DFT results

Q: What does r2SCAN ΔSCF on r2SCAN+rVV10 geometries give for a surface Ti atom (bonded to 5 N, and to 2 C of the adsorbate; 0.1 Å below the adsorbate-free surface's top heavy atom; one of 2 alike) beside intact adsorbed pyridine on bare TiN(100) (coverage 0.86 per nm²) (remark: its lab check passed, but had no case like this; its calibration, in a metal, may not carry over)?
A: The Ti 2p3/2 binding energy (referenced to the Fermi level, calibrated to one measured line) is 454.86 eV.

Q: What does PBEsol ΔSCF on r2SCAN+rVV10 geometries give for a surface Ti atom (bonded to 8 Si, and to O of the adsorbate; 0.1 Å above the adsorbate-free surface's top heavy atom; one of 2 alike) beside intact adsorbed MoO2Cl2 on bare C54-TiSi2(001) (coverage 0.64 per nm²) (remark: its lab check passed, but had no case like this; the thin slab distorts; the surface is metastable, as it has a lower form; partly dissociated, with a bond stretched by over 18%; its calibration, in a metal, may not carry over; at best metastable, as a reacted form is lower)?
A: The Ti 2p3/2 binding energy (referenced to the Fermi level, calibrated to one measured line) is 454.11 eV.

Task: estimate the PBEsol ΔSCF on r2SCAN+rVV10 geometries result for a surface Ti atom (bonded to 5 O, and to Cl of the adsorbate; 0.7 Å below the adsorbate-free surface's top heavy atom; one of 3 alike) beside the adsorbed product of the step MoO2Cl* → MoO2* + Cl* (earlier: MoO2Cl2 dissociates at its bond to Cl) on bare anatase TiO2(101) (coverage 0.86 per nm²) (remark: its lab check passed, but had no case like this; its calibration, in a metal, may not carry over; the product may have lower forms; less sure for a transition metal in a compound).
Answer: Ti 2p3/2 BE (vs. E_vac of the adsorbate-free surface, one-point calibration to experiment) 463.05 eV